| formula | symmetry | functional | volume per atom [Å³/atom] |
|---|---|---|---|
| orthorhombic ordered SrYCuSe₀.₅S₀.₅Te₂ | Amm2 | PET-OMat-S+D3(BJ) (machine-learned potential) | 26 |